Relaxed structures from a DFT study of N on C's site next to Sn on C's site in C (Fd-3m)

They can include metastable forms and reference structures, such as a clean host or a free molecule. Learned potentials proposed many of the starting structures, and made any amorphous part.

A periodic cell (C254NSn, charge +1), relaxed in r2SCAN:
256
Lattice="-7.1195 7.1195 7.1195 7.1195 -7.1195 7.1195 7.1195 7.1195 -7.1195" pbc="T T T"
C 6.224 6.228 -6.225
C 7.112 5.344 -5.34
C 5.337 7.119 -5.336
C 6.225 4.45 -4.45
C 4.449 6.231 -4.448
C 3.563 3.561 -3.559
C 7.113 3.561 -3.561
C 5.338 5.34 -3.561
C 3.564 7.126 -3.559
C 2.678 2.674 -2.667
C 4.451 4.451 -2.671
C 8.001 4.452 -2.675
C 2.682 6.244 -2.671
C 6.228 6.23 -2.674
C 4.451 8.012 -2.673
C 3.562 1.781 -1.78
C 7.113 1.779 -1.78
C 1.8 3.572 -1.771
C 5.339 3.554 -1.787
C 8.893 3.563 -1.782
C 3.564 5.345 -1.781
C 7.117 5.336 -1.787
C 1.782 7.127 -1.781
C 5.339 7.119 -1.785
C 3.558 8.901 -1.786
C 10.613 1.752 -1.716
C 2.673 0.894 -0.888
C 6.224 0.891 -0.89
C 4.45 2.669 -0.891
C 8.002 2.665 -0.889
C 6.228 4.436 -0.905
C 2.68 4.457 -0.885
C 0.895 6.243 -0.884
C 4.453 6.228 -0.896
C 2.666 8.014 -0.897
C 9.738 0.887 -0.842
C 0.932 2.675 -0.847
C -0.002 0.001 0.004
C 3.559 0.006 -0.004
C 7.111 0.001 0.004
C 10.666 -0.009 0.021
C 1.8 1.785 0.022
C 5.338 1.78 -0.001
C 8.872 1.776 0.025
C 0.008 3.572 0.021
C 3.564 3.559 0.003
C 7.117 3.554 -0.006
C 1.782 5.345 0.004
C 5.343 5.315 -0.026
C -0.002 7.127 0.004
C 3.555 7.121 -0.005
C 1.757 8.902 -0.022
C 6.231 6.181 0.84
C 2.626 9.796 0.847
C 2.662 -0.878 0.883
C 6.224 -0.883 0.887
C 9.781 -0.895 0.901
C 0.891 0.894 0.894
C 4.448 0.893 0.889
C 7.993 0.891 0.903
C 11.563 0.887 0.899
C -0.888 2.674 0.899
C 2.68 2.67 0.901
C 6.227 2.667 0.889
C 9.784 2.667 0.896
C 4.451 4.443 0.886
C 8.014 4.438 0.883
C 0.894 4.457 0.901
C -0.892 6.244 0.903
C 2.671 6.232 0.892
C 0.882 8.014 0.887
C 4.458 8.011 0.873
C 0.877 11.576 0.883
C 5.366 7.055 1.715
C 3.496 8.922 1.717
C 3.549 -1.758 1.771
C 7.116 -1.775 1.776
C 10.679 -1.783 1.785
C 1.775 0.006 1.78
C 5.337 0.006 1.779
C 8.893 0.001 1.785
C -0.001 1.781 1.783
C 3.564 1.782 1.785
C 7.111 1.779 1.785
C 10.676 1.779 1.784
C -1.78 3.561 1.784
C 1.782 3.559 1.785
C 5.339 3.556 1.778
C 8.901 3.554 1.78
C -0.002 5.345 1.785
C 3.557 5.333 1.779
C 7.128 5.318 1.768
C -1.78 7.126 1.785
C 1.774 7.121 1.776
C -0.007 8.901 1.779
C -1.783 10.674 1.785
C 1.756 10.688 1.771
C 6.226 -2.653 2.679
C 9.795 -2.666 2.673
C 2.626 -2.627 2.663
C 0.877 -0.878 2.668
C 4.445 -0.878 2.666
C 8.01 -0.884 2.674
C -0.893 0.892 2.671
C 2.668 0.893 2.669
C 6.225 0.893 2.672
C 9.787 0.891 2.672
C -2.669 2.668 2.671
C 0.888 2.669 2.672
C 4.45 2.668 2.671
C 8.007 2.668 2.67
C 2.664 4.443 2.673
C 6.231 4.441 2.665
C -0.892 4.451 2.672
C -2.669 6.231 2.67
C 0.883 6.228 2.674
C 4.448 6.21 2.669
C -0.895 8.012 2.672
C 2.652 8.011 2.679
C -2.669 9.788 2.671
C 0.877 9.793 2.666
C 3.496 -3.497 3.537
C 7.182 -3.495 3.587
C 1.757 -1.758 3.557
C 5.339 -1.764 3.56
C 8.923 -1.754 3.564
C -0.006 0.005 3.558
C 3.557 0.006 3.558
C 7.118 0.006 3.561
C -1.781 1.78 3.559
C 1.778 1.78 3.559
C 5.338 1.781 3.559
C 8.897 1.781 3.559
C -3.556 3.555 3.558
C -0.008 3.554 3.56
C 3.557 3.556 3.56
C 7.118 3.556 3.558
C -1.782 5.34 3.559
C 1.753 5.315 3.564
C 5.337 5.327 3.558
C -3.557 7.119 3.558
C -0.007 7.119 3.561
C 3.493 7.055 3.587
C -1.782 8.9 3.559
C 1.762 8.899 3.56
C 4.458 -2.653 4.448
C 2.666 -0.883 4.445
C 0.889 0.891 4.446
C 4.451 0.893 4.447
C 8.008 0.894 4.449
C -0.894 2.668 4.446
C 2.668 2.667 4.448
C 6.226 2.669 4.447
C 9.788 2.67 4.446
C 0.874 4.436 4.449
C 8.01 4.445 4.445
C -2.671 4.45 4.446
C -4.446 6.228 4.445
C -0.895 6.23 4.449
C 6.225 6.214 4.446
C -2.67 8.012 4.447
C -0.895 9.787 4.447
C 2.652 9.78 4.448
C 8.057 -2.62 4.452
C 6.233 -0.878 4.454
C 4.444 4.441 4.452
C 2.618 6.181 4.452
C 0.877 8.005 4.454
C 6.419 -4.239 4.641
C 4.238 7.818 4.641
C 3.555 -1.775 5.338
C 1.782 0.001 5.332
C 5.339 0.006 5.34
C -0.001 1.779 5.334
C 3.564 1.779 5.333
C 7.113 1.782 5.334
C -1.783 3.561 5.334
C 1.773 3.554 5.339
C 5.337 3.556 5.34
C 8.894 3.56 5.333
C -3.561 5.344 5.333
C -0.008 5.336 5.338
C 3.547 5.318 5.349
C 7.117 5.336 5.338
C -5.337 7.121 5.338
C -1.783 7.125 5.334
C 7.175 -5.31 5.396
C 5.366 -3.494 5.404
C 7.129 -1.756 5.351
C 1.755 7.108 5.351
C 5.308 7.063 5.396
C 6.225 -6.226 6.245
C 4.448 -4.449 6.249
C 2.671 -2.672 6.227
C 0.895 -0.896 6.216
C 4.453 -0.884 6.231
C -0.887 0.886 6.218
C 2.682 0.891 6.215
C 6.228 0.894 6.229
C -2.674 2.673 6.218
C 0.89 2.665 6.223
C 4.449 2.668 6.228
C 7.997 2.671 6.218
C 2.662 4.438 6.235
C 6.224 4.445 6.231
C -4.458 4.456 6.218
C -0.896 4.452 6.223
C -2.672 6.241 6.218
C 0.875 6.224 6.235
C 6.231 -2.62 6.278
C 4.443 6.186 6.273
C 5.337 -5.338 7.132
C 3.557 -3.559 7.126
C 1.782 -1.784 7.114
C 5.343 -1.754 7.144
C 0.01 -0.011 7.095
C 3.564 0.001 7.114
C -1.781 1.78 7.103
C 1.803 1.776 7.094
C 5.338 1.781 7.119
C -3.57 3.569 7.097
C -0.003 3.563 7.114
C 3.559 3.554 7.122
C 7.112 3.56 7.115
C -5.346 5.345 7.114
C 1.773 5.336 7.123
C 5.333 5.318 7.141
C -1.784 5.361 7.098
C 4.451 -2.666 8.016
C 2.68 -0.895 8.002
C 0.937 0.887 7.959
C 4.451 0.891 8.008
C -0.893 2.661 7.993
C 2.675 2.667 8.005
C 6.225 2.67 8.009
C 0.886 4.448 8.011
C 4.448 4.438 8.021
C -2.678 4.493 7.966
C 0.063 1.752 8.834
C -1.803 3.623 8.836
C 3.564 -1.783 8.9
C 1.8 -0.009 8.887
C 3.563 1.779 8.898
C 1.785 3.561 8.898
C -0.7 0.699 9.578
N -2.866 2.865 9.594
C 2.68 -2.681 9.789
C 0.932 -0.933 9.784
C 2.678 0.887 9.785
C 0.908 2.67 9.789
C 0.056 -0.057 10.649
C 1.8 -1.802 10.674
Sn -1.766 1.765 10.694
C 1.791 1.781 10.678
C 0.905 0.894 11.565
C 0.885 -0.886 13.345

A periodic cell (C254NSn, net moment 1 μB), relaxed in r2SCAN:
256
Lattice="-7.1195 7.1195 7.1195 7.1195 -7.1195 7.1195 7.1195 7.1195 -7.1195" pbc="T T T"
C 6.227 6.227 -6.226
C 7.118 5.343 -5.339
C 5.338 7.12 -5.337
C 6.229 4.45 -4.45
C 4.45 6.231 -4.449
C 6.223 8.014 -4.448
C 4.449 9.788 -4.447
C 5.34 5.339 -3.562
C 3.565 7.126 -3.559
C 5.336 8.9 -3.559
C 2.674 2.673 -2.671
C 4.451 4.444 -2.678
C 8.005 4.457 -2.676
C 2.682 6.24 -2.674
C 6.228 6.231 -2.674
C 4.45 8.011 -2.671
C 2.671 9.79 -2.669
C 3.56 1.782 -1.783
C 1.795 3.568 -1.775
C 5.341 3.551 -1.791
C 8.903 3.567 -1.789
C 3.564 5.333 -1.791
C 7.118 5.336 -1.788
C 1.782 7.124 -1.783
C 5.337 7.116 -1.785
C 3.558 8.899 -1.78
C 1.779 10.678 -1.779
C 10.619 1.755 -1.726
C 2.67 0.896 -0.892
C 6.228 0.895 -0.894
C 13.341 0.894 -0.883
C 0.921 2.672 -0.857
C 4.45 2.668 -0.895
C 8.009 2.668 -0.894
C 2.676 4.448 -0.891
C 6.23 4.433 -0.908
C 0.893 6.239 -0.885
C 4.45 6.207 -0.912
C 2.667 8.004 -0.899
C 6.227 8.006 -0.893
C 4.446 9.79 -0.889
C 9.742 0.89 -0.848
C 3.557 0.013 -0.007
C 7.115 0.008 0.002
C 10.669 -0.007 0.017
C 14.235 0.002 0
C 1.794 1.786 0.015
C 5.339 1.783 -0.004
C 8.877 1.779 0.02
C 12.455 1.781 0.007
C 0.003 3.568 0.016
C 3.562 3.555 -0.001
C 7.122 3.554 -0.009
C 1.778 5.333 0
C 5.343 5.306 -0.031
C -0.004 7.124 0.004
C 3.558 7.083 -0.031
C 7.127 7.107 -0.021
C 1.76 8.899 -0.018
C 5.326 8.895 0.001
C -0.001 10.678 0
C 6.232 6.171 0.839
C 2.662 -0.868 0.883
C 6.23 -0.869 0.886
C 9.784 -0.891 0.899
C 0.887 0.896 0.892
C 4.449 0.899 0.887
C 7.999 0.897 0.901
C 11.565 0.888 0.896
C -0.892 2.673 0.896
C 2.676 2.669 0.898
C 6.23 2.668 0.887
C 9.787 2.669 0.895
C 0.888 4.448 0.898
C 4.451 4.436 0.883
C 8.016 4.438 0.883
C -0.895 6.24 0.903
C 2.663 6.211 0.885
C 0.879 8.004 0.889
C 4.438 7.959 0.857
C -0.89 9.79 0.892
C 2.657 9.76 0.879
C 0.891 11.569 0.89
C 3.421 8.713 1.643
C 5.366 7.036 1.707
C 10.68 -1.782 1.784
C 3.548 -1.737 1.77
C 7.136 -1.746 1.782
C 1.771 0.013 1.779
C 5.339 0.016 1.779
C 8.901 0.01 1.785
C -0.005 1.782 1.782
C 3.561 1.785 1.783
C 7.115 1.783 1.785
C 10.679 1.781 1.783
C -1.785 3.559 1.784
C 1.777 3.555 1.784
C 5.34 3.554 1.777
C 8.904 3.555 1.78
C -0.013 5.333 1.786
C 3.554 5.322 1.776
C 7.129 5.314 1.767
C -1.781 7.126 1.787
C 1.748 7.083 1.78
C -0.002 8.899 1.78
C -1.78 10.675 1.785
C 1.782 10.679 1.785
C 6.408 7.816 2.463
C 9.794 -2.665 2.671
C 2.625 -2.598 2.674
C 6.259 -2.602 2.675
C 0.874 -0.87 2.67
C 4.448 -0.862 2.669
C 8.022 -0.868 2.672
C 2.666 0.899 2.67
C 6.229 0.901 2.672
C 9.792 0.896 2.672
C 0.884 2.668 2.672
C 4.45 2.669 2.671
C 8.011 2.67 2.671
C -0.899 4.444 2.672
C 2.661 4.436 2.672
C 6.232 4.438 2.666
C -2.67 6.231 2.672
C 0.867 6.207 2.671
C 4.446 6.197 2.668
C 8.047 6.188 2.666
C -0.892 8.011 2.672
C 2.635 7.959 2.66
C -2.669 9.788 2.67
C 0.89 9.79 2.668
C 7.164 7.067 3.529
C 1.78 8.895 3.548
Sn 5.258 8.906 3.479
C 7.172 -3.496 3.583
C 3.535 -3.406 3.557
C 8.921 -1.754 3.562
C 1.753 -1.742 3.558
C 5.349 -1.734 3.571
C -0.01 0.01 3.558
C 3.557 0.016 3.561
C 7.124 0.016 3.562
C 1.775 1.783 3.561
C 5.339 1.785 3.561
C 8.901 1.784 3.561
C -3.556 3.556 3.561
C -0.013 3.551 3.563
C 3.555 3.554 3.562
C 7.121 3.556 3.56
C -1.784 5.339 3.561
C 1.747 5.306 3.565
C 5.337 5.322 3.558
C 8.918 5.319 3.556
C 3.485 7.036 3.588
C -3.559 7.12 3.559
C -0.006 7.116 3.559
C -1.78 8.9 3.557
C -3.557 10.678 3.557
C 0 10.679 3.557
C 0.884 0.895 4.45
C 8.011 0.898 4.45
C 6.228 2.67 4.45
C 8.012 4.445 4.449
C -4.448 6.227 4.448
C -0.895 6.231 4.449
C 6.223 6.215 4.444
C -2.67 8.014 4.445
C 0.886 8.006 4.449
C -0.89 9.787 4.444
C 2.673 9.794 4.434
C 4.453 -2.602 4.481
C 8.05 -2.625 4.451
C 2.664 -0.869 4.452
C 6.237 -0.863 4.459
C 4.451 0.901 4.45
C -0.898 2.667 4.451
C 2.665 2.668 4.452
C -2.672 4.45 4.451
C 0.87 4.433 4.451
C 4.444 4.438 4.454
C 2.617 6.171 4.454
C 6.388 -4.27 4.609
C 4.241 7.816 4.63
C 7.128 -1.756 5.349
C 1.78 0.008 5.336
C 5.341 0.016 5.346
C -0.007 1.78 5.341
C 3.563 1.783 5.337
C 7.115 1.784 5.337
C -1.784 3.56 5.341
C 1.769 3.554 5.343
C 5.339 3.556 5.342
C -3.56 5.343 5.339
C -0.009 5.336 5.34
C 7.117 5.336 5.339
C -1.783 7.129 5.331
C 1.757 7.107 5.348
C -0.001 8.9 5.335
C 7.159 -5.311 5.38
C 5.361 -3.496 5.393
C 3.56 -1.746 5.358
C 3.546 5.314 5.351
C 5.308 7.067 5.386
C 4.448 -4.447 6.243
C 2.673 -2.664 6.228
C 0.894 -0.893 6.218
C 4.451 -0.868 6.243
C 2.679 0.897 6.22
C 6.228 0.898 6.233
C 0.884 2.668 6.23
C 4.45 2.67 6.232
C 8 2.668 6.222
C -4.451 4.45 6.232
C 2.662 4.438 6.237
C 6.228 4.445 6.234
C -0.898 4.457 6.227
C -2.671 6.25 6.215
C 0.877 6.226 6.235
C 8.005 6.232 6.227
C 6.229 -2.625 6.272
C 4.445 6.188 6.268
C 3.558 -3.557 7.123
C 1.782 -1.781 7.116
C 5.34 -1.754 7.143
C 3.564 0.01 7.123
C 1.799 1.779 7.099
C 5.34 1.784 7.123
C -3.556 3.56 7.123
C -0.011 3.567 7.124
C 3.559 3.555 7.125
C -5.342 5.344 7.119
C 1.775 5.338 7.123
C 5.335 5.319 7.14
C -1.783 5.377 7.094
C 4.45 -2.665 8.015
C 2.678 -0.891 8.006
C 0.93 0.89 7.964
C 4.45 0.896 8.014
C -0.907 2.675 8.014
C 2.673 2.669 8.008
C 4.45 4.44 8.021
C -2.667 4.521 7.966
C 0.887 4.456 8.015
C 0.053 1.755 8.84
C 3.563 -1.782 8.901
C 1.796 -0.007 8.89
C 3.562 1.781 8.901
C 1.782 3.563 8.899
C -1.784 3.714 8.876
N -2.771 3.119 9.69
C 2.68 -2.68 9.791
C 2.675 0.888 9.787
C 0.902 2.672 9.789
C 1.786 1.781 10.677
C 0.896 0.894 11.562
C 1.779 0.002 12.456

A periodic cell (C254NSn, charge -1), relaxed in r2SCAN:
256
Lattice="-7.1195 7.1195 7.1195 7.1195 -7.1195 7.1195 7.1195 7.1195 -7.1195" pbc="T T T"
C 6.226 6.222 -6.223
C 7.116 5.341 -5.334
C 5.339 7.121 -5.34
C 4.455 6.236 -4.45
C 6.223 8.011 -4.451
C 6.23 4.448 -4.445
C 3.562 3.565 -3.559
C 7.122 3.56 -3.558
C 5.34 5.341 -3.559
C 3.567 7.129 -3.561
C 7.11 7.127 -3.56
C 5.337 8.899 -3.561
C 2.669 2.674 -2.669
C 4.45 4.449 -2.673
C 8.01 4.455 -2.671
C 2.678 6.248 -2.675
C 6.227 6.231 -2.67
C 4.451 8.013 -2.671
C 2.676 9.785 -2.669
C 3.561 1.781 -1.78
C 5.341 3.551 -1.791
C 8.911 3.559 -1.785
C 3.557 5.341 -1.787
C 7.117 5.338 -1.781
C 5.335 7.119 -1.782
C 3.559 8.9 -1.782
C 1.788 10.667 -1.773
C 2.685 0.891 -0.872
C 6.233 0.897 -0.897
C 4.448 2.666 -0.897
C 8.017 2.669 -0.896
C 2.665 4.449 -0.893
C 6.226 4.431 -0.909
C 0.888 6.245 -0.889
C 4.44 6.223 -0.903
C 8.002 6.234 -0.885
C 2.651 8.011 -0.906
C 6.223 8.012 -0.889
C 0.894 9.783 -0.878
C 0.896 13.335 -0.869
C 3.567 0.012 0.006
C 7.122 0.012 -0.008
C 1.771 1.781 -0.003
C 5.341 1.782 -0.005
C 8.906 1.778 -0.007
C 12.458 1.778 -0.009
C 3.552 3.547 -0.009
C 7.122 3.555 -0.006
C 1.768 5.338 -0.004
C 5.336 5.3 -0.034
C 0 7.129 0.008
C 3.516 7.12 -0.036
C 7.105 7.124 0.004
C 1.782 8.9 0.008
C 0 10.66 0.021
C 4.393 7.984 0.844
C 2.668 -0.875 0.891
C 6.233 -0.864 0.878
C 9.793 -0.885 0.89
C 0.88 0.891 0.887
C 4.453 0.897 0.89
C 8.014 0.897 0.884
C 11.57 0.889 0.885
C 2.657 2.664 0.885
C 6.231 2.667 0.884
C 9.794 2.669 0.881
C 0.88 4.447 0.89
C 4.435 4.42 0.877
C 8.008 4.448 0.891
C -0.894 6.245 0.903
C 2.648 6.215 0.883
C 6.198 6.183 0.855
C 0.892 8.01 0.899
C -0.888 9.78 0.905
C 2.678 9.798 0.905
C 0.889 11.567 0.899
C 5.14 6.926 1.605
C 10.689 -1.772 1.784
C 3.552 -1.746 1.773
C 7.13 -1.739 1.768
C 1.771 0.009 1.779
C 5.341 0.017 1.777
C 8.906 0.012 1.776
C -0.01 1.778 1.777
C 3.554 1.78 1.777
C 7.123 1.782 1.775
C 10.683 1.782 1.774
C 1.758 3.541 1.778
C 5.336 3.546 1.774
C 8.905 3.555 1.776
C -0.007 5.341 1.782
C 3.507 5.271 1.772
C 7.111 5.326 1.787
C -1.781 7.127 1.789
C 1.778 7.113 1.785
C 0.002 8.897 1.789
C 3.569 8.904 1.802
C -1.78 10.671 1.793
C 1.776 10.691 1.788
C 4.368 6.129 2.634
C 2.635 -2.615 2.671
C 6.247 -2.599 2.651
C 9.807 -2.645 2.669
C 0.876 -0.875 2.673
C 4.446 -0.864 2.667
C 8.02 -0.864 2.665
C 2.662 0.896 2.669
C 6.232 0.899 2.667
C 9.795 0.897 2.666
C -2.666 2.667 2.667
C 0.874 2.66 2.667
C 4.445 2.663 2.668
C 8.014 2.667 2.667
C -0.896 4.448 2.668
C 2.634 4.41 2.665
C 6.227 4.429 2.671
C -2.671 6.231 2.671
C 0.883 6.222 2.673
C 8.044 6.183 2.701
C -0.89 8.011 2.675
C 2.676 7.995 2.688
C -2.669 9.788 2.677
C 0.894 9.79 2.674
Sn 6 8.023 2.898
C 3.504 -3.458 3.55
C 7.173 -3.455 3.56
C 1.758 -1.749 3.559
C 5.339 -1.737 3.559
C 8.921 -1.745 3.559
C 3.553 0.015 3.56
C 7.122 0.017 3.557
C 1.77 1.779 3.56
C 5.339 1.781 3.559
C 8.904 1.782 3.557
C 3.549 3.543 3.559
C 7.124 3.546 3.563
C -3.55 3.551 3.558
C -0.014 3.551 3.559
C -1.781 5.341 3.558
C 1.749 5.305 3.561
C 5.336 5.296 3.562
C 8.933 5.3 3.562
C 3.517 7.033 3.581
C -3.558 7.119 3.563
C 0 7.121 3.559
C -1.779 8.899 3.561
C 1.788 8.898 3.559
C 7.293 6.926 3.758
C 8.042 -2.614 4.448
C 4.449 0.898 4.45
C 8.008 0.897 4.446
C -0.898 2.668 4.448
C 2.663 2.664 4.45
C -2.668 4.449 4.449
C 0.871 4.436 4.445
C -0.89 6.236 4.443
C 2.629 6.175 4.446
C -2.669 8.013 4.447
C 0.894 8.008 4.448
C -0.888 9.787 4.445
C 2.69 9.791 4.429
C 6.231 -4.218 4.46
C 4.434 -2.604 4.464
C 2.657 -0.868 4.454
C 6.231 -0.864 4.452
C 0.881 0.895 4.452
C 6.231 2.663 4.454
C 4.443 4.425 4.456
C 8.022 4.42 4.463
C 6.265 6.129 4.53
C -4.437 6.223 4.458
C 4.378 7.779 4.52
C 8.898 -3.548 5.334
C 3.55 -1.745 5.349
C 7.125 -1.746 5.347
C 1.771 0.011 5.343
C 5.338 0.015 5.345
C 8.893 0.012 5.331
C -0.007 1.783 5.34
C 3.56 1.779 5.339
C 7.121 1.78 5.345
C 5.339 3.543 5.35
C -1.781 3.565 5.336
C 1.772 3.554 5.338
C -3.553 5.341 5.341
C -0.005 5.348 5.328
C 3.55 5.31 5.349
C -1.779 7.129 5.332
C 1.777 7.11 5.335
C 0.005 8.901 5.335
C 3.598 8.856 5.301
C 5.349 -3.458 5.394
C 7.126 5.271 5.392
C 5.317 7.033 5.381
C -5.305 7.12 5.382
C 4.469 -4.448 6.208
C 7.993 -4.441 6.221
C 2.67 -2.663 6.228
C 4.445 -0.868 6.241
C 2.673 0.898 6.225
C 6.23 0.896 6.237
C -2.671 2.674 6.23
C 0.886 2.676 6.223
C 4.449 2.664 6.235
C -4.447 4.449 6.233
C 2.665 4.438 6.233
C -0.89 4.474 6.21
C -2.666 6.248 6.22
C 0.889 6.235 6.224
C 2.677 8.007 6.221
C 6.211 7.995 6.222
C 6.228 -2.615 6.264
C 6.233 4.41 6.264
C 4.453 6.175 6.269
C 3.564 -3.561 7.107
C 7.111 -3.548 7.122
C 1.775 -1.776 7.123
C 5.339 -1.749 7.14
C 3.556 0.011 7.127
C -1.784 1.783 7.115
C 1.793 1.782 7.105
C 5.339 1.779 7.128
C -3.555 3.571 7.12
C -0.005 3.598 7.09
C 3.561 3.554 7.126
C -5.337 5.338 7.131
C 1.782 5.347 7.116
C 5.337 5.305 7.149
C -1.78 5.375 7.097
C 3.564 7.11 7.122
C 7.113 7.113 7.121
C 6.224 -4.449 8.005
C 4.45 -2.665 8.008
C 2.664 -0.885 8.016
C 0.901 0.918 7.998
C 4.447 0.895 8.018
C -0.879 2.726 7.976
C 2.675 2.676 8.012
C 4.453 4.436 8.027
C -2.669 4.505 7.976
C 0.895 4.473 8.003
C 0.103 1.923 8.796
C -1.781 3.665 8.845
C 5.337 -3.559 8.896
C 3.56 -1.781 8.901
C 1.774 0.004 8.913
C 3.559 1.783 8.905
C 1.808 3.598 8.903
C 2.687 -2.689 9.792
C 2.668 0.892 9.795
C 0.923 2.726 9.777
C -2.681 2.902 9.787
C 1.783 1.783 10.683
N -1.829 2.446 10.727
C 0.935 0.865 11.624
C -0.023 1.784 12.449
